KCdFBrCl (Cm) by PBEsol → E_rel (reference: Pm ordering, 57% unlike pairs) -1.939 meV atom⁻¹